DFT results

* a single Pd adatom at a close-packed step of Ta(110): RPBE (remark: the same calculation in r2SCAN+rVV10 missed its lab check on barriers) upper-terrace surface diffusion activation energy, hop mechanism 0.500 eV, hop barrier for an adatom attached at the step's foot, moving along the step 0.447 eV, energy barrier for an adatom at the upper step edge to hop down to the lower terrace 0.975 eV, additional step-edge barrier for hopping down, taken as descent saddle energy minus terrace saddle energy 0.598 eV, downhill exchange barrier at the step, from the upper edge 1.157 eV, E$_{ES}$ (exchange), descent saddle relative to terrace saddle 0.780 eV
* α-quartz SiO$_{2}$(0001) with 9.7 geminal silanol groups/nm², dosed with 5.6 HF/nm², one impact of a neutral 25 eV Ar atom, incident along the normal, aimed at a point 0.1 Å from the highest Si atom, on a line that passes 0.63 Å from O 3.1 Å above the top and 0.63 Å from H 2.6 Å above the top, slab at 0 K, at the moment of the greatest force on the projectile: r2SCAN+rVV10 on r2SCAN geometries (remark: not checked against measurements; one trajectory, not a mean) relative potential energy (reference: substrate at rest, projectile far from the surface) 6.94 eV
* ceria (CeO$_{2}$), Cd$_{Ce}$ center: DD-RSH-CAM spectral width of the emission at T = 300 K (e⁻ capture, initial q = +1) 0.88 eV
* diamond cubic silicon, Pt$_{Si}$–Ga$_{Si}$ complex, ground-state structure at each charge state q: HSE06 (remark: the spin is unsure) Fermi level above E$_{V}$ at which the stable charge state changes between 0 and -1, for a hydrostatic volume change of -1.5% 0.743 eV, Fermi level above E$_{V}$ at which the stable charge state changes between 0 and -1, for a hydrostatic volume change of +1.5% 0.761 eV, (0/-1) transition level above the valence band maximum under -2% biaxial (001) in-plane strain, for the lowest-energy orientation 0.538 eV, (0/-1) transition level above the valence band maximum under +2% biaxial (001) in-plane strain, for the lowest-energy orientation 0.526 eV, thermodynamic transition level (0/-1) relative to the valence band maximum, uniaxial stress along [110] giving -1% strain, energetically preferred orientation 0.648 eV, thermodynamic transition level (0/-1) relative to the valence band maximum, uniaxial stress along [110] giving +1% strain, energetically preferred orientation 0.656 eV
* single platinum atom on the TiN(111) surface capped by a full NH monolayer at the lattice sites of the next nitrogen layer: rev-vdW-DF2 (remark: the same calculation in r2SCAN+rVV10 missed its lab check on barriers; the adatom is metastable, as it's lower once it enters or rearranges the surface; it has partly or wholly broken a bond of the surface; an idealized termination) lowest-barrier direction's hop activation energy 0.146 eV
* uncovered (0001) face of titanium, surface Ti atom (bonded to H and 9 Ti, and to C of the adsorbate; 0.1 Å above the adsorbate-free surface's top heavy atom) beside reacted SiMe3(NMe2) (split into C5H14NSi (on Ti) and H (on Ti)), adsorption density 0.84 nm⁻²: RPBE ΔSCF on r2SCAN+rVV10 geometries (remark: its lab check passed, but had no case like this; other products may be lower) binding energy of the Ti 2p3/2 photoemission line (zero at the Fermi level, calibrated using one measured line) 453.79 eV, Ti 2p3/2 binding energy shift relative to the substrate peak 0.05 eV
* amorphous Zn2SiO4, reaction Si-O + HCl → Si-Cl + H-O of one molecule with one Si-O bond, at one 1.65 Å bond picked for a low transition state, with the attacked Si bonded to 4 O, and the leaving O to 1 Si and 3 Zn at angles of 89°, 121° and 123° to the bond: PBE0-D3(BJ) on r2SCAN+rVV10 geometries (remark: the same calculation in r2SCAN+rVV10 missed its lab check on reaction energies; a learned potential made the glass; other bonds change too; the search is unsure in glasses with a metal; the molecule splits at another bond first; the attacked bond doesn't fully break) net reaction energy E$_{rxn}$ (reference: molecule in vacuum and empty glass matrix, negative values favorable) 0.67 eV
* aqueous-phase Si–N bond scission by H$_{3}$PO$_{4}$ + H$_{3}$O⁺ in the SiCN model cluster Si(CH$_{3}$)(OH)$_{2}$-NHSiH$_{3}$, reactants plus 3 explicit H2O, preformed etchant complex conc. 1 M, associative mechanism: LC-ωPBE-D3(BJ)/SMD//B3LYP-D4 (remark: this method missed its lab check; ωB97M-V's Si-N barriers are far below those from measured etch rates) Gibbs free energy barrier at 25 °C (largest rise from the reactants or any preceding minimum) 40.6 kJ/mol, log10 of the pseudo-first-order Eyring rate constant per bond in s⁻¹ at 25 °C and 1 mol/L preassociated etchant 5.7
* sapphire (alumina), Na$_{Al}$ center, charge 0, spin 1, about C1 symmetry, nucleus: O with 4 Al at 1.87 to 2.04 Å, 2.17 Å from the atom with the most spin: HSE06 ¹⁷O hyperfine coupling (A$_{xx}$ + A$_{yy}$ + A$_{zz}$)/3 -27.4 MHz, uniaxial hyperfine constant b of the oxygen-17 nucleus (A∥ = a + 2b) -25.3 MHz, electric quadrupole interaction constant eQV_zz/h of O-17 -5.40 MHz, EFG asymmetry parameter η 0.69, net unpaired spin inside the atomic Voronoi polyhedron 0.301 electrons, N$_{s}$↑ − N$_{s}$↓ in the atom's PAW sphere 0.009 electrons
* the aqueous cleavage of the Zr-O bond of Zr(OH)2F-OZr(OH)3 (a cluster model of ZrO2) by HF with H3O⁺, 3 further explicit waters, etchant at 1 mol/L, its parts already together, a path on which the metal first binds the new group: LC-ωPBE-D3(BJ)/SMD//B3LYP-D4 (remark: this method missed its lab check; includes the metal's uptake of water; the metal may hold too few waters; forms with a further bridge, which can be much lower, were left out) relative Gibbs energy of the post-reaction complex (25 °C, separated reactants as zero) -159.3 kJ/mol
* H$_{3}$PO$_{4}$-promoted Si–N hydrolysis of the silicon nitride model cluster Si(NH$_{2}$)$_{2}$F-NH$_{2}$ in water, 3 extra explicit H2O, [etchant] = 1 M, associative alternative to the lowest pathway found: ωB97M-V/C-PCM//B3LYP-D4 (remark: this method missed its lab check; ωB97M-V's Si-N barriers are far below those from measured etch rates) Gibbs free energy barrier at 25 °C (largest rise from the reactants or any preceding minimum) 68.4 kJ/mol
* otherwise clean InP(111)A-2×2, reaction Cl* → Cl(g) (desorption of a radical) at a surface In atom, a neighbouring P bears nothing, 1.80 nm² cell: rev-vdW-DF2//r2SCAN+rVV10 (remark: not checked against measurements) desorption energy, ΔE$_{des}$ 2.73 eV
* NiSi$_{2}$ (nickel disilicide) (Fm$\bar{3}$m), Sn$_{i}$ center: optB86b-vdW on r2SCAN geometries (remark: not checked against measurements; it pushes an atom of Si off its site) solution energy of Sn relative to bulk Sn 4.93 eV
* Re (rhenium) (P6$_{3}$/mmc), suspended (0001)-oriented film, 2.9 nm in thickness,, thickness of 13 atomic planes: r2SCAN (remark: a lower magnetic state may have been missed) density of states at the Fermi level 0.699 states/(eV atom)
* amorphous gallium zinc oxide with an atomic Ga:Zn ratio of 5:1, O atom (bonded to 2 Ga and 1 Zn; 3.19 Å from the defect) at interstitial H (charge -1; as H on metal; nearest metals Zn at 1.6 Å, Ga at 1.7 Å, Ga at 3.0 Å, Ga at 3.1 Å and Ga at 3.6 Å): LAK on r2SCAN geometries (remark: such values missed their lab check; a learned potential made the glass; usually not the lowest form at this charge) oxygen-17 quadrupolar coupling C_Q 5.62 MHz
* Ta-terminated (0001) face of θ-TaN, ordered monolayer of the phosphonic acid C12H27O3P (R-PO(OH)2 → RPO3H* + ½ H2, R = dodecyl), packing density 3.84 molecules/nm², 2 per supercell: r2SCAN+rVV10 on rev-vdW-DF2 geometries (remark: not checked against measurements) work function of the bare surface 5.24 eV
* amorphous multicomponent oxide with In, Ga and Zn cations in a mole ratio of 2:3:1, O atom (bonded to 1 In and 1 Ga; 2.59 Å from the defect) at an O vacancy with one H 2.5 Å away (charge -1; as H on metal; the missing O was bonded to 2 Ga and 1 Zn; the metals nearest to the vacant site are Ga at 1.4 Å, Zn at 1.6 Å, Ga at 2.9 Å, Ga at 3.4 Å and Zn at 3.4 Å): LAK on r2SCAN geometries (remark: such values missed their lab check; a learned potential made the glass; metals trap two of the electrons, and in HSE06 such forms are almost never as stable as charge +1) oxygen-17 quadrupolar coupling C_Q -6.00 MHz
* reaction Al(C2H5)2(EtCp)* → Al(C2H5)(EtCp)* + C2H5* on Al-terminated RuAl(100): harmonic transition-state theory on RPBE//rev-vdW-DF2 (remark: an adsorbate's ring lies on the surface, and has nearly left its metal) log10(k$_{1}$/s⁻¹), forward step, T = 200 °C 8.6, log10(k$_{1}$/s⁻¹), forward step, T = 300 °C 9.5, log10(k$_{1}$/s⁻¹), forward step, T = 400 °C 10.1
* chd adsorbed on Ir(111) precovered with 2.9 PF3 per nm², 1.03 nm² cell, chd: 1,3-cyclohexadiene: RPBE//rev-vdW-DF2 (remark: the same calculation in rev-vdW-DF2 missed its lab check on clean surfaces) binding energy to the surface (negative if bound) -0.19 eV, change in E$_{ads}$ with respect to the pristine surface (positive = less strongly bound) 0.62 eV
* CdF$_{2}$(s) (Fm-3m), etch reaction CdF2(s) + 2 H2(g) → CdH2(g) + 2 HF(g): HSE06-D3(BJ)//r2SCAN+rVV10 (remark: only r2SCAN+rVV10 has a lab check's verdict) net reaction energy per atom removed 3.09 eV
* P_Ta in a-Ir$_{45}$Ta$_{55}$, averaged over the different sites: PBEsol on r2SCAN geometries (remark: the same calculation in r2SCAN missed its lab check; a learned potential made the glass; only 1 site gave a value; sites were chosen for an easy hop of the host's atom) E$_{a}$(vacancy hop) − E$_{a}$(Ta self-hop), from barrier difference minus vacancy binding 0.65 eV
* HfSiO4 (I41/amd), La on Hf's site next to La on Hf's site, charge 0, spin 1, about C1 symmetry, nucleus: Si with 4 O at 1.59 to 1.65 Å, 1.65 Å from the atom with the most spin: DD-PBE0 on HSE06 geometries (remark: the defect's images may have set the spin's place; the isotropic part lacks core polarization) Fermi-contact hyperfine coupling a for silicon-29 12.9 MHz, ²⁹Si dipolar hyperfine coupling T (A∥ = a$_{iso}$ + 2T) -0.48 MHz
* SiH$_{3}$N(CH$_{3}$)$_{2}$ at Ni-terminated Ni$_{2}$Si(100) (δ phase, b < a < c axis convention) precovered by 3.8 N(CH$_{3}$)$_{2}$ per nm², slab cell with a surface area of 1.05 nm²: RPBE//rev-vdW-DF2 (remark: the same calculation in rev-vdW-DF2 missed its lab check on clean surfaces; the surface itself rearranges; the layer rearranges into a higher form than its reference, and a lower one may exist; an adsorbed state may be short-lived; it may split as it lands) change in E$_{ads}$ with respect to the pristine surface (positive = less strongly bound) 1.57 eV
* Sr-doped antipolar o-HfO$_{2}$ (Pbca), Sr on 3.12% of cation sites, 1.56% compensating and 1.56% uncompensated V_O as fractions of O sites, fully relaxed, single Hf$_{31}$SrO$_{62}$ SQS: r2SCAN (remark: not checked against measurements) calculated bandgap (counting any defect levels) 1.9 eV